Formula	Case	Theory	Remark	Result
a-Si–Ta–Ti–O (24.6 at.% Si, 6.1 at.% Ta, 1.6 at.% Ti and 67.7 at.% O)	-	r2SCAN meta-GGA	a learned potential made the glass	formation energy -2.929 eV/atom
amorphous Hf59Ti31Si10 oxide	-	r2SCAN+rVV10	a learned potential made the glass	electronic dielectric constant 4.42; static dielectric constant 19.3
amorphous Sn74Zn17Ge9 oxide	-	r2SCAN meta-GGA	a learned potential made the glass	static dielectric constant 14.515
a-GeSiS (atomic ratio Ge:Si:S = 35:8:57)	-	HSE06 hybrid DFT	a learned potential made the glass	computed gap without tail states 2.599 eV
amorphous Zr42Hf32Si26 oxide	-	r2SCAN+rVV10	a learned potential made the glass	harmonic heat capacity (100 K) 0.157 J/(g K); harmonic heat capacity (150 K) 0.241 J/(g K); harmonic heat capacity (200 K) 0.307 J/(g K); harmonic heat capacity (250 K) 0.358 J/(g K); harmonic heat capacity (300 K) 0.397 J/(g K); harmonic heat capacity (400 K) 0.449 J/(g K)
amorphous Sn75Zn11Ge9In5 oxide	-	r2SCAN meta-GGA	a learned potential made the glass	static dielectric constant 13.772
amorphous Si3N4	Sr on Si's site, mean over sites	HSE06 hybrid DFT	this method failed its lab check in oxides; a learned potential made the glass	transition level above valence band (0/-1) 1.68 eV; transition level below conduction band (0/-1) 2.53 eV; transition level above valence band (-1/-2) 1.56 eV; transition level below conduction band (-1/-2) 2.65 eV; transition level above valence band (0/-2) 1.62 eV; transition level below conduction band (0/-2) 2.59 eV
a-GeTeSe (atomic ratio Ge:Te:Se = 20:38:42)	-	r2SCAN+rVV10	a learned potential made the glass	static dielectric constant 21.0
a-In35.8Sn3.5O60.7	-	r2SCAN+rVV10	a learned potential made the glass	mean Born charge (In) 3.27 e; mean Born charge (O) -2.16 e; mean Born charge (Sn) 4.01 e
amorphous Si62Ca38 oxynitride with 22% N	-	r2SCAN meta-GGA	a learned potential made the glass	static dielectric constant 8.434
a-In35.2Sn2.4Ga2O60.5	-	r2SCAN with HSE06's shift	a learned potential made the glass	refractive index at 633 nm 2.155
a-AsSbTeSe (atomic ratio As:Sb:Te:Se = 17:27:50:6)	-	r2SCAN+rVV10	a learned potential made the glass; this method failed its lab check; its conductivities tend to be low	Allen-Feldman thermal conductivity at 300 K 0.157 W/(m K); thermal diffusivity at 300 K 0.130 mm²/s
a-Hf–Te–O (23.3 at.% Hf, 10 at.% Te and 66.7 at.% O)	-	r2SCAN+rVV10	a learned potential made the glass	Cahill-Pohl minimum thermal conductivity at 300 K 0.78 W/(m K); Cahill-Pohl minimum thermal conductivity at high temperature 0.84 W/(m K); longitudinal speed of sound 4.15 km/s; transverse speed of sound 2.25 km/s
a-Al–Ba–Hf–Sr–O (22.1 at.% Al, 9.2 at.% Ba, 5.4 at.% Hf, 5 at.% Sr and 58.2 at.% O)	-	r2SCAN meta-GGA	a learned potential made the glass	static dielectric constant 11.864
a-Si–Ca–O (24.8 at.% Si, 12.8 at.% Ca and 62.4 at.% O)	-	r2SCAN+rVV10	a learned potential made the glass	Cahill-Pohl minimum thermal conductivity at 300 K 1.0 W/(m K); Cahill-Pohl minimum thermal conductivity at high temperature 1.2 W/(m K); longitudinal speed of sound 5.54 km/s; transverse speed of sound 3.21 km/s
a-Si:H (51 at.% Si and 49 at.% H, ρ = 1.983 g/cm³)	-	r2SCAN+rVV10	a learned potential made the glass	harmonic heat capacity (100 K) 0.344 J/(g K); harmonic heat capacity (150 K) 0.533 J/(g K); harmonic heat capacity (200 K) 0.705 J/(g K); harmonic heat capacity (250 K) 0.846 J/(g K); harmonic heat capacity (300 K) 0.958 J/(g K); harmonic heat capacity (400 K) 1.11 J/(g K)